Simulation summary

A surface O atom (bonded to Zn and Ga, and to Al of the adsorbate; 1.0 Å below the adsorbate-free surface's top heavy atom) beside the adsorbed product of the step O-H* + O-AlMe(OiPr)* → (O)2Al(OiPr)* + CH4 (earlier: AlMe2(OiPr) monomer binds at O-H and loses Me as CH4) on amorphous InGaZnO4 with 6.9 OH per nm² (coverage 0.86 per nm²) was studied in r²SCAN+rVV10 (remark: one small patch, and a learned potential made the glass; the surface is metastable, as it has a lower form; the product may have lower forms), where its O–Zn bond length equals 1.88 angstrom, its O–Ga bond length equals 1.91 angstrom and its substrate–adsorbate bond distance d(O–Al) equals 1.76 angstrom.